Simulation summary

We ran r²SCAN+rVV10 on BC<sub>2</sub>N [P-6m2, no. 187] and found that its net magnetic moment is 0.00 μB/atom.

We ran r2SCAN meta-GGA on BaFe<sub>2</sub>GeSe<sub>6</sub> [P4/mbm, no. 127] and found that its density is 4.40 g/cm³, its energy above competing phases is 228 meV/atom and its cohesive energy is 3.63 eV/atom.

We ran r2SCAN meta-GGA on MnO<sub>3</sub>Sn (11-20) [R3c, no. 161] and found that its surface energy is 1.50 J/m2.

When orthorhombic CoLa<sub>2</sub>O<sub>4</sub> [Cmce, no. 64] is calculated with r²SCAN+U, the net magnetic moment is 0.00 μB/atom.